{"formula": "Ti-Nb-Co-Al compound TiNbCo4Al2", "sg": "P-4m2", "case": "substitutional Zr impurity at the Nb site (Zr_Nb), site fraction 1/4", "xc": "vdW-DF2", "remark": "doubtful: it includes the strain energy of another functional's geometry", "energy of substitution [eV]": -0.45}
{"formula": "scandium oxyfluoride", "sg": "P4_12_12", "case": "substitutional S impurity at the O site (S_O), site fraction 1/16", "xc": "GAM", "remark": "doubtful: it includes the strain energy of another functional's geometry", "energy of substitution [eV]": 3.87}
{"formula": "wolframite-type scandium tantalate", "case": "substitutional Pt impurity at the Sc site (Pt_Sc), site fraction 1/4", "xc": "mBEEF", "remark": "doubtful: it includes the strain energy of another functional's geometry", "energy of substitution [eV]": 10.11}
{"formula": "Ba3Si2As4", "sg": "C2/c", "case": "substitutional P impurity at the As site (P_As) (next to 2 Si), site fraction 1/16", "xc": "PET-OMat-S (machine-learned potential)", "energy of substitution [eV]": -0.09}
{"formula": "rock-salt lead selenide", "case": "substitutional Li impurity at the Pb site (Li_Pb), site fraction 1/16", "xc": "PET-MAD-S 1.6 (machine-learned potential)", "energy of substitution [eV]": -0.95}
{"formula": "InAl3PAs3", "sg": "Pmm2", "case": "substitutional Pb impurity at the In site (Pb_In), site fraction 1/4", "xc": "r2SCAN+rVV10", "energy of substitution [eV]": 1.69}
{"formula": "calcium hafnium tantalum nitride (Ca3Hf2TaN6)", "sg": "C2/m", "case": "substitutional Zr impurity at the Hf site (Zr_Hf), site fraction 1/6", "xc": "r2SCAN+SOC", "remark": "doubtful: it includes the strain energy of another functional's geometry", "energy of substitution [eV]": 0.16}
{"formula": "Ba3NbFe2O9", "sg": "P-3m1", "case": "Rh substituting for Fe, 1 in 4", "xc": "WC", "remark": "doubtful: it includes the strain energy of another functional's geometry", "energy of substitution [eV]": 1.38}
{"formula": "ordered Hf0.125Zr0.875N", "sg": "C2/m", "case": "substitutional F impurity at the N site (F_N) (site 4 of 4), site fraction 1/24", "xc": "DFT-HSE06", "energy of substitution [eV]": 0.62}
{"formula": "calcium magnesium ruthenium hydride (CaMgRuH6)", "sg": "F-43m", "case": "substitutional Fe impurity at the Ru site (Fe_Ru), site fraction 1/4", "xc": "DFT (LDA)", "energy of substitution [eV]": 0.22}
{"formula": "lithium niobite", "sg": "P6_3/mmc", "case": "substitutional Ag impurity at the Nb site (Ag_Nb), site fraction 1/8", "xc": "r2SCAN+rVV10", "energy of substitution [eV]": 6.55}
{"formula": "strontium scandium phosphide (SrScP)", "sg": "P4/nmm", "case": "substitutional Cl impurity at the P site (Cl_P), site fraction 1/8", "xc": "r2SCAN+rVV10", "energy of substitution [eV]": 0.54}
{"formula": "α-quartz GeO2", "sg": "P3121", "case": "Ir substituting for Ge, 1 in 9", "xc": "DFT (LDA)", "remark": "doubtful: it includes the strain energy of another functional's geometry", "energy of substitution [eV]": 5.99}
{"formula": "BaAs2O6", "sg": "C2/c", "case": "Sn substituting for As (6-fold site), 1 in 8", "xc": "DFT-PBEsol", "remark": "doubtful", "energy of substitution [eV]": 0.95}
{"formula": "Ba2Pt6BGe", "sg": "R-3m", "case": "substitutional S impurity at the B site (S_B), site fraction 1/4", "xc": "DFT-HSE06", "energy of substitution [eV]": 0.39}
{"formula": "D022 niobium trialuminide", "case": "substitutional Zr impurity at the Al site (Zr_Al) (site 1 of 2), site fraction 1/27", "xc": "DFT-PBEsol", "energy of substitution [eV]": 0.88}